compound	space group	method	result
NaZnSiO3(OH)	P212121, orthorhombic	DFT (r2SCAN)	Zn 3d PDOS per atom integrated over occupied states 9.9; zinc 3d band centre (filled states only, valence band top at zero) -3.78 eV; H 1s PDOS per atom integrated over occupied states 0.4; hydrogen 1s band centre (filled states only, valence band top at zero) -6.83 eV; Si 3p PDOS per atom integrated over occupied states 0.9; silicon 3p band centre (filled states only, valence band top at zero) -4.07 eV
KSn2	P63/mmc, hexagonal	DFT (r2SCAN)	DOS at the Fermi level 0.39 per eV per atom
Fe4Ni15Rh	P4/mmm, tetragonal	DFT (r2SCAN)	Fe–Ni nearest-neighbor distance 2.48 angstrom; Ni–Ni nearest-neighbor distance 2.48 angstrom; Ni–Rh nearest-neighbor distance 2.50 angstrom
Ti2Fe3Sb2	R3m, rhombohedral	DFT (r2SCAN)	Fe–Sb nearest-neighbor distance 2.56 angstrom; Ti–Fe nearest-neighbor distance 2.56 angstrom
K3Al4(PO4)2F9	P21/m, monoclinic	DFT (r2SCAN)	theoretical band gap 6.42 eV
C15H12N2O4	P-1, triclinic	r²SCAN+rVV10	N 2p PDOS per atom integrated over occupied states 2.8; nitrogen 2p band centre (filled states only, valence band top at zero) -6.28 eV
NiMo2Re2S8	Imm2, orthorhombic	r²SCAN shifted to the HSE06 gap	theoretical absorption threshold measured from the band-gap energy 0.06 eV; photon energy hν at the 10 per micron onset of direct absorption 1.76 eV; direct contribution to the absorption coefficient at 589 nm 12 per μm; photovoltaic efficiency limit of a 0.5 μm film from direct optical transitions 28.5 %
Ca5MgZn6	Immm, orthorhombic	DFT (r2SCAN)	EFG tensor eigenvalue Vzz for Mg 0.24 ×10²¹ V/m²; ηQ(Mg) 0.12; absolute value of the nuclear quadrupole coupling constant of magnesium 1.15 MHz; highest Mg NQR frequency 0.343 MHz
Sr3GaO	Pm-3m, cubic	r²SCAN+rVV10	volume scaling exponent of the magnetic moment 0.71; bulk modulus (K) 45.1 GPa
La3Fe2N6	I4/mmm, tetragonal	hybrid DFT (HSE06)	theoretical band gap 0.00 eV
Mn3Se4	P-1	DFT (r2SCAN)	average Bader volume per Mn atom 11.9 Å3; average Bader volume per Se atom 28.2 Å3
Mg2ZnGa9	P4/mmm, tetragonal	DFT (r2SCAN)	Ga–Ga nearest-neighbor distance 2.88 angstrom; Zn–Ga nearest-neighbor distance 2.88 angstrom; Mg–Ga nearest-neighbor distance 2.90 angstrom